Formula	Symmetry	Functional	Energy of formation [eV per atom]
Mg3Rh2Cu	Cmmm	r2SCAN	-0.40
Sr2P2Se6	P21/c	HSE06	-1.09
Mg2Mn3O8	P63mc	r²SCAN+U	-2.25
CS2O3F2	P3_121, no. 152	r²SCAN+D4	-0.95
Fe5Al6	Immm, no. 71	r2SCAN	-0.20
Sr2MgTeO6	C2/m, no. 12	r²SCAN+rVV10	-2.63
KBaMn4P4	Cmmm, no. 65	r2SCAN	-0.86
SrHg5	P6/mmm, no. 191	r2SCAN	-0.23